{"compound": "Ba5Ge3", "space_group": "P4/ncc, tetragonal", "system": "neutral point defect Ge_i, supercell of 32 atoms", "method": "DFT-PBEsol", "average DOS within approximately ±0.4 eV of the Fermi level [states/eV per atom]": 0.646}
{"compound": "LiNbO3-type lithium tantalate(11-20)", "system": "d_slab = 10.4 Å", "method": "DFT-PBE", "electron affinity [eV]": 3.12}
{"compound": "GaAlO3", "space_group": "R32", "system": "Ce substituting for Al, 1 in 8", "method": "DFT-r2SCAN", "substitution energy [eV]": 1.79}
{"compound": "Ga2AlAsSb2", "space_group": "F222, orthorhombic", "method": "DFT-PBEsol", "cell volume per atom [Å³ per atom]": 21.4}